{"formula": "Ni₂NpO₈Pd", "sg": "Cmmm, orthorhombic", "xc": "r2SCAN+U", "enthalpy of formation [eV per atom]": -1.51}
{"formula": "MgMnF4", "sg": "Cm", "xc": "r2SCAN+U", "enthalpy of formation [eV per atom]": -3.34}
{"formula": "Ge₂LaPdPt", "sg": "P4/nmm, tetragonal", "xc": "DFT (r2SCAN)", "enthalpy of formation [eV per atom]": -0.99}
{"formula": "SrScAu", "sg": "P4/nmm", "xc": "DFT (r2SCAN)", "enthalpy of formation [eV per atom]": -0.59}
{"formula": "Ti5Nb2Rh", "sg": "Fmm2", "xc": "DFT (r2SCAN)", "enthalpy of formation [eV per atom]": -0.16}
{"formula": "FeMnNiO₄", "sg": "Imma, orthorhombic", "xc": "r2SCAN+U", "enthalpy of formation [eV per atom]": -1.70}
{"formula": "Ir₂Sc₂Zn", "sg": "C2/c, monoclinic", "xc": "DFT (r2SCAN)", "enthalpy of formation [eV per atom]": -0.82}
{"formula": "Ag₂Br₈KSn", "sg": "P-1, triclinic", "xc": "r2SCAN+rVV10", "enthalpy of formation [eV per atom]": -0.75}
{"formula": "Cu₂In₃Ti₃", "sg": "P-62m, hexagonal", "xc": "DFT (r2SCAN)", "enthalpy of formation [eV per atom]": -0.19}
{"formula": "ScRh6SiAs3", "sg": "P-6m2", "xc": "DFT (r2SCAN)", "enthalpy of formation [eV per atom]": -0.81}
{"formula": "CdCl₂H₂", "sg": "C2/m, monoclinic", "xc": "r2SCAN+rVV10", "enthalpy of formation [eV per atom]": -0.85}
{"formula": "Rh2GeAs", "sg": "P21/m", "xc": "DFT (r2SCAN)", "enthalpy of formation [eV per atom]": -0.59}
{"formula": "C₁₀H₉AuBrNS", "sg": "P-1, triclinic", "xc": "r2SCAN+rVV10", "enthalpy of formation [eV per atom]": 0.01}
{"formula": "ScY₇", "sg": "Fm-3m, cubic", "xc": "DFT (r2SCAN)", "enthalpy of formation [eV per atom]": 0.08}
{"formula": "Be₂F₈PuRb", "sg": "R32, rhombohedral", "xc": "DFT (r2SCAN)", "enthalpy of formation [eV per atom]": -3.61}
{"formula": "CaLa₂Te₄", "sg": "Cmcm, orthorhombic", "xc": "r2SCAN+rVV10", "enthalpy of formation [eV per atom]": -1.79}
{"formula": "In₂Pd₄Zr₃", "sg": "P-3m1, trigonal", "xc": "DFT (r2SCAN)", "enthalpy of formation [eV per atom]": -0.67}
{"formula": "Na2AgU2Se6", "sg": "C2/m", "xc": "r2SCAN+rVV10", "enthalpy of formation [eV per atom]": -1.25}
{"formula": "O₆Pd₂Sr₃", "sg": "C2/c, monoclinic", "xc": "DFT (r2SCAN)", "enthalpy of formation [eV per atom]": -2.02}
{"formula": "C18H42N4O4", "sg": "P-1", "xc": "r2SCAN+rVV10", "enthalpy of formation [eV per atom]": -0.33}
{"formula": "Ba₂Ga₃Zn", "sg": "Fmmm, orthorhombic", "xc": "DFT (r2SCAN)", "enthalpy of formation [eV per atom]": -0.47}
{"formula": "La₈SSn₃Te₄", "sg": "R-3m, rhombohedral", "xc": "r2SCAN+rVV10", "enthalpy of formation [eV per atom]": -1.60}
{"formula": "KLi2AsS4", "sg": "I-42m", "xc": "DFT (r2SCAN)", "enthalpy of formation [eV per atom]": -1.00}
{"formula": "Cl₈CrIn₃Tl₃", "sg": "C2/m, monoclinic", "xc": "r2SCAN+U+rVV10", "enthalpy of formation [eV per atom]": -1.04}